Simulation summary

Mn2AlO6 (P42/mnm); r2SCAN; enthalpy of formation: -2.2 eV per atom
Y3Ir2Ge6 (Immm); r2SCAN; enthalpy of formation: -0.7 eV per atom
Ti4Ta2Sn3C4 (P63/mmc); r2SCAN; enthalpy of formation: -0.7 eV per atom
Be3SeS2 (Pmn21); HSE06; enthalpy of formation: -1.1 eV per atom
LiLaOTe (P4/nmm); r2SCAN+rVV10; enthalpy of formation: -2.5 eV per atom
Li7Ta11N16 (P2/m); r2SCAN; enthalpy of formation: -1.3 eV per atom
Mg6VMn3Fe5H30 (P1); r2SCAN; enthalpy of formation: -0.2 eV per atom
Sc3N2S (P63/mmc); r2SCAN; enthalpy of formation: -2.1 eV per atom
Lu7NiPt16Cu8 (I4/mmm); r2SCAN; enthalpy of formation: -0.8 eV per atom
Ca7Mg16GeF48 (P1); r2SCAN0; enthalpy of formation: -3.9 eV per atom
Ta7Nb2Ga4C6 (P2/m); PBEsol; enthalpy of formation: -0.6 eV per atom
ScRhO3 (P21/c); r2SCAN; enthalpy of formation: -2.3 eV per atom
Sr3Lu4O9 (R32); r2SCAN; enthalpy of formation: -3.5 eV per atom
RbTlIn6Ga4O16 (P2/m); r2SCAN; enthalpy of formation: -1.8 eV per atom
Li7MgScHf6N12 (C2); r2SCAN; enthalpy of formation: -1.5 eV per atom
TiNbCN (P4/mmm); r2SCAN; enthalpy of formation: -1.2 eV per atom
Ru2NbIn (Fm-3m); r2SCAN; enthalpy of formation: -0.4 eV per atom
α-vanadium oxysulfate; r2SCAN+rVV10; enthalpy of formation: -2.0 eV per atom [measured: VO(SO4) (phase not stated): formation enthalpy = -1309 kJ/mol (298 K)]
SiS (silicon(II) sulfide) (P21/c); HSE06+D3; enthalpy of formation: -0.5 eV per atom
Ca2Si5N8 (Pmn21); HSE06; enthalpy of formation: -1.3 eV per atom
Nd2O3 (Ia-3); HSE06; enthalpy of formation: -3.5 eV per atom [measured: Nd2O3 (P-3m1): formation enthalpy = -442 kcal/mol (298 K)]
AgSb2Se6 (P-31m); r2SCAN+rVV10; enthalpy of formation: -0.1 eV per atom
Ca2ZrSnN4 (P2/c); r2SCAN+D3; enthalpy of formation: -1.2 eV per atom
Cs2Pd9Pt4Rh2Te30 (P-31m); r2SCAN; enthalpy of formation: -0.4 eV per atom
TmCuO2 (Pnnm); r2SCAN; enthalpy of formation: -2.5 eV per atom
CuCr2O7 (copper(II) dichromate) (P21); r2SCAN+U+rVV10; enthalpy of formation: -1.4 eV per atom
Ca2Ta3N6 (C2/m); r2SCAN; enthalpy of formation: -1.4 eV per atom
Hf2TeS3 (C2/m); r2SCAN+rVV10; enthalpy of formation: -1.6 eV per atom
Co4Ge (R-3m); r2SCAN; enthalpy of formation: 0.0 eV per atom
HfFeSn (F-43m); r2SCAN; enthalpy of formation: -0.1 eV per atom
Ba2GeSi (Amm2); r2SCAN+rVV10; enthalpy of formation: -0.6 eV per atom
Sc2VO4(PO4) (I-4m2); r2SCAN; enthalpy of formation: -3.1 eV per atom